Computed values

O-covered Ir(111) (0.25 ML, fcc sites, 2×2), surface Ir atom (bonded to H and 9 Ir; 1.2 Å below the adsorbate-free surface's top heavy atom) beside intact adsorbed SiH2Cl2, at a coverage of 0.98/nm² / RPBE ΔSCF on r2SCAN+rVV10 geometries (remark: its lab check passed, but had no case like this; at best metastable, as a reacted form is lower) / core-level Ir 4f7/2 binding energy (from the Fermi level, calibrated to one measured line): 60.34 eV / core-level Ir 4f7/2 binding-energy shift (relative to the substrate's own line): -0.47 eV